revPBE gives KSr2AsCl2 (P-6m2) a formation energy of -1.82 eV/atom.
PBEsol predicts that ordered Ge<sub>0.5</sub>Sn<sub>0.5</sub>S<sub>0.25</sub>Te<sub>0.75</sub> (Pmmm) has a formation energy of -0.19 eV/atom.
PBEsol gives NaAsSe2 (R-3m) a formation energy of -0.52 eV/atom.
TPSS gives Cl1 F6 Pb1 Rb2 (Fm-3m) (remark: doubtful: it includes the strain energy of another functional's geometry) a formation energy of -1.93 eV/atom.